First-principles data

Q: What does r2SCAN give for PZr in #160?
A: The N(E) within ~0.4 eV of EF is 0.265 states/eV per atom.

Q: What does HSE06 give for Cu4Ga4InMg15 in #5?
A: The N(E) within ~0.4 eV of EF is 0.325 states/eV per atom.

Q: What does r2SCAN give for Ag2Cu3Pt3 in #166?
A: The N(E) within ~0.4 eV of EF is 0.411 states/eV per atom and the energy of mixing ΔE_mix (reference states: Pt5Cu3 and Ag5Cu3, both in space group R-3m) is 14.61 meV atom⁻¹.

Q: What does PBEsol give for Zn_Al in Al2CaPt7Sr2 in #12 (1 in 6)?
A: The N(E) within ~0.4 eV of EF is 0.421 states/eV per atom.

Task: estimate the PBEsol result for Cu_Ni^0 (next to 1 Cu and 11 Ni) in CuNi8 in #139 (27-atom cell).
Answer: N(E) within ~0.4 eV of EF 1.503 states/eV per atom, spin polarisation of the electronic states near the Fermi level -57.26 %, total spin moment ms of the cell 12.55 μB and largest on-site spin moment 0.591 μB

Task: estimate the r2SCAN result for Al3Cu2Ti5 in #2.
Answer: N(E) within ~0.4 eV of EF 0.854 states/eV per atom

Q: What does PBEsol give for a neutral Ge vacancy in LaZrGe in P4/nmm (24-atom cell)?
A: The N(E) within ~0.4 eV of EF is 1.218 states/eV per atom.

Task: estimate the PBEsol result for Va_As^0 (next to 4 In) in AlAs2In5N4 in #156 (36-atom cell).
Answer: N(E) within ~0.4 eV of EF 0.151 states/eV per atom